Relaxed structures from a DFT study of Si on C's site at the 30° Shockley partial in C (Fd-3m)

They can include metastable forms and reference structures, such as a clean host or a free molecule. Learned potentials proposed many of the starting structures, and made any amorphous part.

The defect in the perfect supercell (C575Si, charge -2), relaxed in r2SCAN:
576
Lattice="13.0796 -12.3316 0 13.0796 12.3316 0 0 0 10.0687" pbc="T T T"
C 13.08 -10.789 0
C 14.532 -10.278 0.001
C 10.173 -8.731 0
C 14.53 -8.737 0.001
C 11.626 -8.219 0
C 15.981 -8.226 0.001
C 7.266 -6.678 0
C 11.624 -6.679 0
C 15.978 -6.684 0.003
C 8.719 -6.165 0
C 13.076 -6.166 0.001
C 17.426 -6.174 0.005
C 8.719 -4.624 0
C 13.075 -4.625 0.001
C 17.407 -4.625 0.018
C 5.814 -4.11 0
C 10.171 -4.111 0
C 14.525 -4.112 0.002
C 18.844 -4.119 0.015
C 5.814 -2.57 0
C 10.172 -2.57 0
C 14.529 -2.57 0.001
C 18.883 -2.563 0.001
C 23.258 -2.563 0.006
C 2.908 -2.056 0
C 7.267 -2.056 0
C 11.625 -2.057 0
C 15.981 -2.055 0.001
C 20.337 -2.007 0.014
C 2.907 -0.515 0
C 7.267 -0.516 0
C 11.626 -0.517 0
C 15.984 -0.513 0.001
C 20.335 -0.482 0.017
C 24.71 -0.509 0.001
C 0.003 0.001 0.001
C 4.36 -0.002 0
C 8.72 -0.003 0
C 13.079 -0.002 0
C 17.437 0.003 0.001
C 21.802 0.014 0.004
C 4.358 1.538 0.001
C 8.72 1.538 0.001
C 13.081 1.539 0
C 17.438 1.545 0.001
C 21.8 1.551 0.002
C 10.175 2.049 0
C 5.812 2.05 0.001
C 14.534 2.054 0
C 18.891 2.062 0.001
C 23.254 2.061 0
C 5.809 3.59 0.002
C 10.177 3.588 0.002
C 14.535 3.595 0
C 18.892 3.601 0.001
C 7.265 4.103 0.002
C 11.631 4.105 0.001
C 15.988 4.111 0
C 20.346 4.114 0
C 7.262 5.642 0.007
C 11.633 5.647 0.002
C 15.989 5.652 0
C 8.741 6.13 0.032
C 13.085 6.163 0.001
C 17.441 6.167 0
C 13.088 7.705 0.002
C 17.442 7.708 0
C 10.212 8.211 0.032
C 14.539 8.22 0
C 14.536 9.762 0
C 11.632 10.279 0.002
C 8.807 7.644 0.145
C 12.353 -10.275 1.259
C 12.352 -8.734 1.259
C 16.71 -8.738 1.26
C 9.446 -8.218 1.259
C 13.804 -8.222 1.26
C 9.445 -6.678 1.259
C 13.802 -6.681 1.26
C 18.16 -6.684 1.261
C 6.54 -6.165 1.259
C 10.898 -6.166 1.259
C 15.252 -6.168 1.261
C 6.54 -4.624 1.259
C 10.897 -4.624 1.259
C 15.247 -4.625 1.264
C 19.614 -4.631 1.265
C 7.993 -4.111 1.259
C 12.349 -4.112 1.259
C 16.693 -4.113 1.267
C 21.084 -4.12 1.301
C 3.635 -2.569 1.259
C 7.993 -2.57 1.259
C 12.351 -2.571 1.259
C 16.706 -2.568 1.261
C 21.076 -2.563 1.263
C 5.087 -2.056 1.259
C 9.446 -2.057 1.259
C 13.804 -2.056 1.259
C 18.161 -2.052 1.26
C 22.53 -2.051 1.261
C 0.729 -0.513 1.259
C 5.087 -0.516 1.259
C 9.446 -0.516 1.259
C 13.805 -0.515 1.259
C 18.162 -0.508 1.261
C 22.528 -0.508 1.26
C 2.181 -0.001 1.259
C 6.54 -0.003 1.259
C 10.9 -0.004 1.258
C 15.258 0 1.259
C 19.614 0.019 1.266
C 23.981 0.003 1.259
C 2.18 1.54 1.259
C 6.54 1.537 1.259
C 10.902 1.536 1.259
C 15.259 1.541 1.259
C 23.98 1.544 1.259
C 19.616 1.553 1.264
C 7.993 2.049 1.26
C 3.632 2.053 1.259
C 12.355 2.051 1.259
C 16.712 2.057 1.259
C 21.072 2.062 1.26
C 7.994 3.589 1.262
C 12.357 3.592 1.259
C 16.713 3.598 1.259
C 21.072 3.601 1.259
C 5.084 4.106 1.26
C 9.454 4.092 1.268
C 13.809 4.108 1.259
C 18.166 4.113 1.259
C 9.459 5.62 1.274
C 13.811 5.65 1.259
C 18.167 5.654 1.259
C 6.537 6.159 1.262
C 10.912 6.156 1.265
C 15.263 6.165 1.259
C 10.934 7.705 1.274
C 15.265 7.707 1.259
C 12.372 8.219 1.268
C 16.716 8.221 1.258
C 12.36 9.763 1.261
C 13.81 10.277 1.259
C 13.08 -10.79 2.518
C 14.533 -10.277 2.518
C 10.172 -8.733 2.517
C 14.531 -8.736 2.518
C 11.625 -8.221 2.517
C 15.984 -8.223 2.518
C 7.266 -6.677 2.517
C 11.624 -6.68 2.518
C 15.982 -6.682 2.518
C 8.719 -6.165 2.517
C 13.076 -6.167 2.518
C 17.435 -6.168 2.519
C 8.719 -4.624 2.517
C 13.074 -4.625 2.519
C 17.432 -4.626 2.519
C 5.815 -4.111 2.517
C 10.171 -4.111 2.517
C 14.524 -4.112 2.519
C 18.889 -4.113 2.519
C 5.814 -2.57 2.517
C 10.172 -2.57 2.517
C 14.529 -2.57 2.518
C 18.891 -2.569 2.517
C 23.258 -2.568 2.519
C 2.909 -2.055 2.518
C 7.267 -2.057 2.517
C 11.625 -2.057 2.517
C 15.982 -2.054 2.518
C 20.346 -2.051 2.519
C 2.908 -0.514 2.517
C 7.267 -0.516 2.518
C 11.627 -0.517 2.517
C 15.984 -0.513 2.518
C 20.344 -0.507 2.519
C 24.708 -0.512 2.518
C 0.002 0 2.518
C 4.361 -0.002 2.518
C 8.72 -0.003 2.517
C 13.079 -0.002 2.517
C 17.437 0.002 2.518
C 21.799 0.004 2.518
C 4.36 1.539 2.518
C 8.721 1.536 2.518
C 13.081 1.538 2.517
C 17.438 1.544 2.518
C 21.799 1.546 2.518
C 10.176 2.046 2.52
C 5.813 2.052 2.518
C 14.534 2.054 2.517
C 18.89 2.063 2.519
C 23.253 2.057 2.518
C 5.812 3.593 2.518
C 10.179 3.583 2.521
C 14.535 3.595 2.517
C 18.892 3.601 2.519
C 7.267 4.105 2.519
C 11.632 4.104 2.519
C 15.987 4.111 2.517
C 20.345 4.114 2.518
C 7.267 5.646 2.52
C 11.635 5.645 2.52
C 15.989 5.652 2.517
C 8.723 6.156 2.524
C 13.088 6.162 2.519
C 17.441 6.167 2.517
C 8.721 7.705 2.542
C 13.094 7.706 2.521
C 17.442 7.708 2.517
C 10.183 8.22 2.524
C 14.542 8.22 2.519
C 14.537 9.762 2.518
C 11.631 10.277 2.518
C 12.353 -10.276 3.776
C 12.352 -8.735 3.776
C 16.711 -8.737 3.776
C 9.445 -8.22 3.776
C 13.804 -8.222 3.776
C 9.445 -6.678 3.776
C 13.803 -6.681 3.776
C 18.163 -6.682 3.777
C 6.54 -6.164 3.776
C 10.897 -6.166 3.776
C 15.256 -6.168 3.776
C 6.54 -4.624 3.776
C 10.896 -4.625 3.776
C 15.254 -4.625 3.776
C 19.617 -4.627 3.776
C 7.993 -4.111 3.776
C 12.348 -4.112 3.776
C 16.708 -4.112 3.776
C 21.077 -4.114 3.776
C 3.636 -2.569 3.776
C 7.993 -2.57 3.776
C 12.35 -2.57 3.776
C 16.71 -2.569 3.776
C 21.074 -2.567 3.776
C 5.088 -2.056 3.776
C 9.446 -2.057 3.776
C 13.803 -2.056 3.776
C 18.165 -2.055 3.776
C 22.529 -2.054 3.775
C 0.729 -0.513 3.776
C 5.087 -0.515 3.776
C 9.447 -0.517 3.776
C 13.805 -0.515 3.776
C 18.164 -0.512 3.776
C 22.527 -0.511 3.775
C 2.181 0 3.776
C 6.54 -0.002 3.776
C 10.901 -0.005 3.776
C 15.258 0 3.776
C 19.618 0.004 3.776
C 23.981 0.001 3.775
C 2.18 1.541 3.776
C 6.54 1.538 3.776
C 10.902 1.533 3.776
C 15.259 1.541 3.776
C 19.618 1.547 3.776
C 23.979 1.543 3.776
C 3.633 2.053 3.776
C 7.994 2.05 3.776
C 12.356 2.05 3.776
C 16.712 2.057 3.776
C 21.072 2.059 3.775
C 7.994 3.591 3.776
C 12.358 3.591 3.776
C 16.713 3.598 3.776
C 21.072 3.6 3.776
C 5.085 4.107 3.776
C 9.451 4.1 3.776
C 13.811 4.107 3.776
C 18.166 4.115 3.776
C 9.451 5.643 3.776
C 13.813 5.649 3.776
C 18.167 5.654 3.776
C 6.539 6.162 3.776
C 10.906 6.161 3.776
C 15.265 6.165 3.776
C 10.909 7.706 3.776
C 15.268 7.707 3.776
C 12.363 8.22 3.775
C 16.718 8.221 3.776
C 12.358 9.763 3.775
C 13.81 10.276 3.776
C 13.08 -10.79 5.034
C 14.532 -10.277 5.034
C 10.172 -8.733 5.034
C 14.531 -8.736 5.034
C 11.625 -8.221 5.034
C 15.984 -8.223 5.034
C 7.266 -6.678 5.034
C 11.624 -6.679 5.034
C 15.982 -6.682 5.034
C 8.719 -6.165 5.034
C 13.076 -6.167 5.034
C 17.435 -6.169 5.034
C 8.719 -4.624 5.034
C 13.074 -4.625 5.033
C 17.432 -4.626 5.033
C 5.815 -4.11 5.035
C 10.171 -4.111 5.034
C 14.524 -4.112 5.032
C 18.888 -4.113 5.033
C 5.814 -2.57 5.035
C 10.172 -2.57 5.035
C 14.529 -2.57 5.033
C 18.891 -2.569 5.035
C 23.258 -2.568 5.032
C 2.909 -2.055 5.034
C 7.267 -2.057 5.034
C 11.625 -2.057 5.034
C 15.982 -2.055 5.033
C 20.346 -2.051 5.032
C 2.908 -0.514 5.034
C 7.267 -0.516 5.034
C 11.627 -0.517 5.035
C 15.984 -0.513 5.034
C 20.345 -0.507 5.032
C 24.708 -0.512 5.034
C 0.002 0.001 5.034
C 4.361 -0.001 5.034
C 8.72 -0.004 5.034
C 13.079 -0.002 5.035
C 17.436 0.002 5.033
C 21.799 0.004 5.033
C 4.36 1.54 5.034
C 8.721 1.536 5.034
C 13.081 1.538 5.035
C 17.438 1.544 5.033
C 21.799 1.545 5.033
C 10.177 2.046 5.032
C 5.813 2.052 5.034
C 14.534 2.054 5.035
C 18.89 2.063 5.032
C 23.253 2.058 5.034
C 5.812 3.593 5.034
C 10.179 3.583 5.031
C 14.536 3.595 5.035
C 18.892 3.601 5.033
C 7.267 4.105 5.034
C 11.632 4.103 5.033
C 15.988 4.111 5.034
C 20.345 4.114 5.034
C 7.267 5.646 5.032
C 11.635 5.645 5.032
C 15.989 5.652 5.034
C 8.724 6.156 5.028
C 13.087 6.163 5.032
C 17.441 6.167 5.035
C 8.722 7.706 5.01
C 13.094 7.706 5.03
C 17.442 7.708 5.035
C 10.183 8.22 5.028
C 14.542 8.22 5.032
C 14.538 9.762 5.034
C 11.631 10.277 5.033
C 12.353 -10.275 6.292
C 12.352 -8.734 6.292
C 16.71 -8.738 6.293
C 9.446 -8.218 6.292
C 13.804 -8.222 6.293
C 9.445 -6.678 6.293
C 13.802 -6.681 6.292
C 18.161 -6.684 6.292
C 6.54 -6.165 6.293
C 10.898 -6.165 6.293
C 15.253 -6.168 6.291
C 6.54 -4.624 6.293
C 10.898 -4.624 6.293
C 15.247 -4.625 6.288
C 19.614 -4.631 6.289
C 7.993 -4.111 6.293
C 12.349 -4.111 6.293
C 16.692 -4.113 6.286
C 21.084 -4.119 6.251
C 3.635 -2.569 6.293
C 7.993 -2.57 6.293
C 12.351 -2.57 6.293
C 16.706 -2.568 6.291
C 21.076 -2.563 6.287
C 5.088 -2.056 6.293
C 9.446 -2.057 6.293
C 13.803 -2.056 6.293
C 18.161 -2.053 6.292
C 22.53 -2.051 6.289
C 0.729 -0.513 6.292
C 5.087 -0.515 6.293
C 9.447 -0.516 6.293
C 13.805 -0.515 6.293
C 18.162 -0.508 6.291
C 22.528 -0.508 6.291
C 2.181 -0.001 6.293
C 6.54 -0.002 6.293
C 10.9 -0.004 6.293
C 15.258 0 6.293
C 19.614 0.018 6.285
C 23.982 0.003 6.292
C 2.18 1.541 6.293
C 6.54 1.537 6.293
C 10.902 1.536 6.293
C 15.259 1.541 6.293
C 23.98 1.545 6.292
C 19.616 1.553 6.288
C 7.993 2.05 6.293
C 3.632 2.053 6.293
C 12.355 2.051 6.293
C 16.712 2.057 6.293
C 21.072 2.062 6.291
C 7.995 3.589 6.291
C 12.357 3.592 6.293
C 16.713 3.598 6.293
C 21.072 3.601 6.292
C 5.084 4.106 6.292
C 9.455 4.092 6.284
C 13.809 4.108 6.293
C 18.166 4.113 6.293
C 9.459 5.62 6.278
C 13.811 5.65 6.293
C 18.167 5.654 6.293
C 6.537 6.16 6.29
C 10.912 6.156 6.287
C 15.263 6.165 6.293
C 10.933 7.706 6.278
C 15.265 7.707 6.293
C 12.372 8.219 6.284
C 16.716 8.221 6.293
C 12.36 9.763 6.29
C 13.811 10.277 6.292
C 8.808 7.644 7.407
C 17.427 -6.174 7.548
C 17.406 -4.625 7.535
C 18.844 -4.12 7.537
C 23.259 -2.563 7.545
C 20.337 -2.008 7.537
C 20.335 -0.483 7.534
C 21.802 0.014 7.547
C 21.8 1.551 7.549
C 10.177 3.589 7.55
C 7.263 5.643 7.546
C 11.633 5.646 7.55
C 8.741 6.13 7.52
C 13.088 7.706 7.55
C 10.212 8.212 7.52
C 11.631 10.279 7.549
C 13.08 -10.789 7.551
C 14.532 -10.278 7.551
C 10.173 -8.731 7.551
C 14.53 -8.737 7.551
C 11.626 -8.219 7.551
C 15.981 -8.226 7.551
C 7.266 -6.678 7.551
C 11.624 -6.679 7.551
C 15.978 -6.684 7.55
C 8.719 -6.165 7.551
C 13.077 -6.166 7.551
C 8.719 -4.624 7.552
C 13.075 -4.625 7.551
C 5.814 -4.111 7.552
C 10.172 -4.111 7.551
C 14.525 -4.112 7.551
C 5.814 -2.569 7.552
C 10.172 -2.57 7.552
C 14.528 -2.57 7.551
C 18.883 -2.563 7.551
C 2.908 -2.056 7.551
C 7.267 -2.056 7.552
C 11.625 -2.057 7.552
C 15.982 -2.055 7.551
C 2.907 -0.515 7.551
C 7.267 -0.516 7.552
C 11.626 -0.516 7.552
C 15.984 -0.513 7.551
C 24.71 -0.509 7.55
C 0.003 0.001 7.551
C 4.36 -0.002 7.551
C 8.72 -0.003 7.552
C 13.079 -0.002 7.552
C 17.437 0.003 7.551
C 4.358 1.538 7.552
C 8.72 1.538 7.552
C 13.081 1.539 7.552
C 17.438 1.545 7.551
C 10.175 2.049 7.552
C 5.812 2.051 7.551
C 14.534 2.054 7.551
C 18.891 2.062 7.55
C 23.254 2.061 7.551
C 5.809 3.59 7.551
C 14.535 3.596 7.551
C 18.892 3.601 7.551
C 7.266 4.103 7.55
C 11.631 4.105 7.551
C 15.987 4.111 7.551
C 20.346 4.114 7.551
C 15.988 5.652 7.552
C 13.086 6.163 7.551
C 17.441 6.167 7.552
C 17.442 7.708 7.552
C 14.538 8.22 7.551
C 14.536 9.762 7.551
C 12.356 -10.271 8.81
C 12.354 -8.732 8.81
C 16.705 -8.746 8.81
C 9.446 -8.219 8.81
C 13.805 -8.221 8.81
C 9.446 -6.678 8.81
C 13.803 -6.68 8.81
C 18.144 -6.71 8.811
C 6.54 -6.165 8.81
C 10.898 -6.165 8.81
C 15.254 -6.168 8.81
C 19.579 -6.2 8.81
C 19.447 -4.686 8.81
C 6.54 -4.624 8.81
C 10.898 -4.625 8.81
C 15.25 -4.625 8.81
C 7.993 -4.111 8.81
C 12.35 -4.111 8.81
C 16.697 -4.111 8.81
Si 21.072 -4.111 8.81
C 3.635 -2.57 8.81
C 7.993 -2.57 8.81
C 12.351 -2.57 8.81
C 16.706 -2.568 8.81
C 21.073 -2.387 8.81
C 5.088 -2.056 8.81
C 9.446 -2.057 8.81
C 13.803 -2.056 8.81
C 18.159 -2.051 8.81
C 22.544 -2.007 8.81
C 0.728 -0.514 8.81
C 5.087 -0.515 8.81
C 9.447 -0.516 8.81
C 13.805 -0.515 8.81
C 18.162 -0.508 8.81
C 22.547 -0.483 8.81
C 2.18 -0.002 8.81
C 6.54 -0.002 8.81
C 10.9 -0.003 8.81
C 15.258 0 8.81
C 19.613 0.014 8.81
C 23.989 0.018 8.81
C 2.178 1.538 8.81
C 6.54 1.538 8.81
C 10.901 1.537 8.81
C 15.26 1.541 8.81
C 19.616 1.551 8.81
C 23.985 1.552 8.81
C 3.629 2.049 8.81
C 7.994 2.052 8.81
C 12.354 2.052 8.81
C 16.712 2.057 8.81
C 21.072 2.061 8.81
C 7.994 3.593 8.81
C 12.356 3.593 8.81
C 16.713 3.598 8.81
C 21.072 3.601 8.81
C 5.072 4.094 8.811
C 9.45 4.103 8.81
C 13.809 4.109 8.81
C 18.166 4.113 8.81
C 9.457 5.642 8.81
C 13.811 5.65 8.81
C 18.167 5.654 8.81
C 10.908 6.159 8.81
C 15.263 6.165 8.81
C 10.912 7.7 8.81
C 15.264 7.707 8.81
C 12.361 8.219 8.81
C 16.715 8.221 8.81
C 12.356 9.762 8.81
C 13.808 10.276 8.81
